Calculations on an extra Ni atom in amorphous MgAl2O4 (charge +3, mean over cells' lowest sites) with DFT-r2SCAN (remark: this method missed its lab check; a learned potential made the glass; charge or spin leaves the guest in some cells) yield a distance from Ni to its nearest atom of 1.89 Å.
With DFT-r2SCAN, we obtain for an added nickel atom in amorphous SiO2 with OH/Si = 1/6 (charge +2, mean over cells' lowest sites) (remark: this method missed its lab check; the glass is a bond-switching model) a distance from Ni to its nearest atom of 2.00 Å.
Calculations on nickel replacing indium at the phosphorus core of the Lomer edge dislocation in indium phosphide InP (F-43m) (Burgers vector 1/2⟨110⟩, line along ⟨110⟩, glide plane (001), core structure: 5/7 ring, one defect per 16.7 Å of line) with DFT-r2SCAN (remark: the crystal between the cell's cores is strongly sheared) yield a distance from Ni to its nearest atom (at the core, charge -1) of 2.23 Å, a Löwdin charge of Ni (at the core, charge -1) of 0.78 e, a Hirshfeld moment of Ni (at the core, charge -1) of 1.12 μB, a distance of its best site from the core's centre (charge -1) of 2.4 Å and an excess Voronoi volume of its best site in the clean core (charge -1) of -5.1 %.